1. MoSSe in P-6m2, [1-100] axis strained uniaxially by -2.4%: PBE+D3(BJ) lowest optical phonon frequency at Γ (imaginary shown as negative) 32.98 cm-1
2. ordered Si0.5Ge0.5O2 in Cmmm: PET-MAD-S 1.6 (machine-learned potential) lowest optical phonon frequency at Γ (imaginary shown as negative) 199.3 cm-1
3. ordered Si0.5Ge0.5 in P21/m, (001)-plane biaxial strain: +2.4%, cell clamped out of plane: DFT-PBE lowest optical phonon frequency at Γ (imaginary shown as negative) 82.72 cm-1
4. tetragonal YOCl in P4/nmm, +3.38% shear strain between [001] and [100]: DFT (LDA) lowest optical phonon frequency at Γ (imaginary shown as negative) 107.5 cm-1, average high-frequency dielectric constant 4.502, zero-frequency electronic refractive index (directional average) 2.122